Computed values

Ba3ZnIn2 in Cmmm
functional: r2SCAN
permittivity at 633 nm (ε1): -8.5
permittivity at 633 nm (ε2): 16

RbV$_3$Sb$_5$ in P6/mmm
functional: r2SCAN+rVV10
electrons per atom (filled shells, Rb 4p): 6.0
band centre from the Fermi level (filled shells, Rb 4p): -12.59 eV
electrons per atom (filled shells, V 3d): 4.0
band centre from the Fermi level (filled shells, V 3d): -1.96 eV
electrons per atom (filled shells, Sb 5s): 1.7
band centre from the Fermi level (filled shells, Sb 5s): -9.64 eV

Mg$_6$RhGa$_2$ in P$\bar{6}$2m
functional: r2SCAN
wavelength (dip in reflectance): 420 nm
reflectance (dip in reflectance): 66 %

Ca$_8$Ag$_2$In in Cm
functional: r2SCAN
energy of formation: -0.22 eV/atom

Ca$_2$ZnAl$_7$ in P$\bar{4}$m2
functional: r2SCAN
mean interband ε2 from 800 to 2500 nm: 26

Bi$_4$PdO$_7$ in C2/m
functional: r2SCAN
electrons per atom (filled shells, O 2p): 5.0
band centre from the valence band top (filled shells, O 2p): -3.39 eV

ZrNiSi in P2$_1$/m
functional: HSE06
theoretical band gap: 0.00 eV

ThRu$_3$C in Pm$\bar{3}$m
functional: r2SCAN
reflectance (450 nm): 46 %
reflectance (550 nm): 44 %
reflectance (633 nm): 45 %
reflectance (650 nm): 45 %

Ga$_5$Sn$_2$ in C2/m
functional: r2SCAN
electrons per atom (filled shells, Sn 5p): 2.2
band centre from the Fermi level (filled shells, Sn 5p): -3.16 eV

PtAuSn$_2$ in Pmmn, Sn-119 Moessbauer spectrometry
functional: r2SCAN
mean isomer shift against CaSnO3 or SnO2: 2.07 mm/s

Y4RhGa12 in Im-3m
functional: r2SCAN
wavelength (dip in reflectance): 540 nm
reflectance (dip in reflectance): 56 %

SrMg$_2$CoH$_8$ in P$\bar{3}$m1
functional: HSE06
theoretical band gap: 0.00 eV